Calculated properties

Q: What does hybrid DFT (HSE06) give for Al substituting for Cu in monoclinic Li2CuRhO4 (P2/m) (1 of 4 replaced)?
A: The electronic density of states near the Fermi level (within about 0.4 eV) is 0.028 states/eV per atom, the spin polarization near EF is -74.36 %, the net magnetic moment of the simulation cell (spin only) is 4 Bohr magnetons and the maximum site-projected spin moment is 0.737 Bohr magnetons.

Task: estimate the DFT (PBEsol) result for the (1 0 0) surface of tetragonal BaZn2Si2 (I4/mmm) (t_film = 8.9 Å).
Answer: WF 3.2 eV

Q: What does DFT (PBEsol) give for Cd substituting for Na (site 1 of 2) in tetragonal sodium tetrathiotantalate (I-42m) (1 of 15 replaced) (remark: doubtful: the moment doesn't fit the electron count, so bands are partly filled on this k-mesh)?
A: The theoretical maximum gap around the Fermi energy is 2.205 eV and the theoretical HOMO-LUMO energy gap ΔEHL is 0.000 eV.

Q: What does SG4 give for a neutral Se vacancy (next to 1 Pt and 2 Te) in a sheet of PtTeSe4 (36-atom cell)?
A: The E_vac − E_VBM is 5.1 eV.

Task: estimate the r2SCAN+D3(BJ) result for the (1 0 0) surface of orthorhombic BaMg2O3 (Immm) (t_film = 8.9 Å).
Answer: theoretical VBM–CBM gap 2.9 eV

Task: estimate the HSE06+D3(BJ) result for monoclinic Hf3PtS8 (P2/m).
Answer: theoretical VBM–CBM gap 1.8 eV

Task: estimate the hybrid DFT (HSE06) result for a neutral Pt-on-B antisite in BaSrPt8B2 (P6/mmm) (36-atom cell).
Answer: electronic density of states near the Fermi level (within about 0.4 eV) 0.384 states/eV per atom

Q: What does r2SCAN+SOC give for the (100) surface of Sr2Pd2Ag (P4/mbm) (7.4 Å film)?
A: The WF is 2.5 eV.

Q: What does rMS-RPBEl give for the (1 0 0) surface of tetragonal UCuSb2 (P4/nmm) (t_film = 4.3 Å)?
A: The electronic density of states near the Fermi level (within about 0.2 eV) is 1.020 states/eV per atom, the spin polarization near EF is 36.08 % and the maximum site-projected spin moment is 2.245 Bohr magnetons.

Task: estimate the hybrid DFT (HSE06) result for tetragonal RhPt2Zn (I4/mmm).
Answer: theoretical VBM–CBM gap 0.0 eV

Q: What does DFT (r2SCAN) give for the (1 0 0) surface of tetragonal SrPd2InSi (P4/nmm) (t_film = 8.7 Å)?
A: The mean NN distance is 2.622 angstrom, the distance between the top and bottom atomic planes of the slab is 6.854 angstrom and the shortest nearest-neighbor distance is 2.356 angstrom.

Q: What does r2SCAN+D3(BJ) give for F substituting for O in rhombohedral Zn2BiSbO6 (R-3) (1 of 18 replaced) (remark: doubtful: it includes the strain energy of another functional's geometry)?
A: The ΔE_sub is 0.3 eV.

Q: What does v2-sregTM give for the (1 1 0) surface of tetragonal ZrPd2Ag (P4/mmm) (t_film = 9.7 Å)?
A: The electronic density of states near the Fermi level (within about 0.2 eV) is 0.442 states/eV per atom.

Q: What does DFT (PBEsol) give for the (1 1 0) surface of tetragonal RuPt5 (P4/mmm) (t_film = 3.9 Å)?
A: The surface energy is 2.4 J m⁻².

Task: estimate the r2SCAN+rVV10 result for a 2D sheet of monoclinic MoVSe2Te2 (Pm) (1L).
Answer: total magnetic moment per atom 0.2 μ_B/atom

Task: estimate the DFT (PBEsol) result for the (0001) surface of MnPt3Sb8 (R-3) (7.4 Å film) (remark: not the ground state).
Answer: electronic density of states near the Fermi level (within about 0.2 eV) 0.587 states/eV per atom, spin polarization near EF -11.18 % and maximum site-projected spin moment 2.375 Bohr magnetons

Task: estimate the hybrid DFT (HSE06) result for a neutral Sn vacancy in Ti4InSnC2 (P-6m2) (32-atom cell, from the pure elements) (remark: doubtful: it includes the strain energy of another functional's geometry).
Answer: formation energy 1.9 eV

Q: What does hybrid DFT (HSE06) give for P substituting for O (site 2 of 2) in orthorhombic BeH2O2 (P2_12_12_1) (1 of 16 replaced)?
A: The theoretical maximum gap around the Fermi energy is 2.353 eV, the theoretical HOMO-LUMO energy gap ΔEHL is 2.353 eV and the net magnetic moment of the simulation cell (spin only) is 1 Bohr magnetons.

Q: What does hybrid DFT (HSE06) give for a neutral Cu vacancy defect in triclinic CuGaCl2I2 (P1) (36-atom supercell)?
A: The theoretical maximum gap around the Fermi energy is 3.367 eV, the theoretical HOMO-LUMO energy gap ΔEHL is 0.128 eV and the maximum site-projected spin moment is 0.257 Bohr magnetons.

Q: What does GAM give for a neutral Nb vacancy defect (site 5 of 5) in orthorhombic Nb11W (Immm) (in the niobium-rich limit, using a cell of 36 atoms) (remark: doubtful: it includes the strain energy of another functional's geometry)?
A: The formation energy is 4.6 eV.

Q: What does DFT (LDA) give for a neutral C-on-Au antisite in KAuC2 (P4/mmm) (32-atom cell)?
A: The net magnetic moment of the simulation cell (spin only) is 1 Bohr magnetons and the maximum site-projected spin moment is 0.279 Bohr magnetons.

Q: What does HISS give for monoclinic ordered HfS1.6Se0.4 (C2/m) (remark: doubtful)?
A: The electron effective mass is 0.60 mₑ.

Task: estimate the DFT (PBEsol) result for the (111) surface of Fr2PdBr6 (Fm-3m) (18.6 Å film).
Answer: theoretical smallest valence-to-conduction band gap at the same k-point 0.863 eV

Task: estimate the DFT (PBEsol) result for the (1 1 0) surface of orthorhombic K3NbO2S2 (Fmm2) (t_film = 17.2 Å).
Answer: E_vac − E_VBM 5.4 eV

Q: What does hybrid DFT (HSE06) give for the (1 0 0) surface of tetragonal Y5Bi4Te (I4/m) (t_film = 9.8 Å) (remark: doubtful: it includes the strain energy of another functional's geometry)?
A: The surface energy is 0.7 J m⁻².

Q: What does DFT (PBEsol) give for the (100) surface of Ag2In3 (C2/m) (13.5 Å film)?
A: The surface energy is 0.5 J m⁻².

Task: estimate the DFT (PBEsol) result for the (1 1 0) surface of tetragonal FeZn2 (I4/mmm) (t_film = 9.1 Å) (remark: doubtful).
Answer: spin polarization near EF -24.54 %

Q: What does DFT (LDA) give for Ta substituting for Nb (site 2 of 2) in trigonal ordered NbMoS1.5Se2.5 (P3m1) (1 of 6 replaced)?
A: The electronic density of states near the Fermi level (within about 0.4 eV) is 0.456 states/eV per atom.

Q: What does MVS give for a 2D sheet of tetragonal MnCoSe2 (P-4m2) (4-layer slab)?
A: The total magnetic moment per atom is 1.6 μ_B/atom.

Q: What does hybrid DFT (HSE06) give for the (0001) surface of trigonal Ti6Bi2N (P-3m1) (t_film = 19.2 Å)?
A: The WF is 4.0 eV.

Q: What does DFT (LDA) give for Hg substituting for Ga (site 1 of 2) in monoclinic SrGa4O7 (C2/c) (1 of 8 replaced)?
A: The net magnetic moment of the simulation cell (spin only) is 1 Bohr magnetons and the maximum site-projected spin moment is 0.199 Bohr magnetons.

Q: What does DFT (r2SCAN) give for tetragonal PrY3Cu8P8 (I4mm)?
A: The theoretical VBM–CBM gap is 0.0 eV.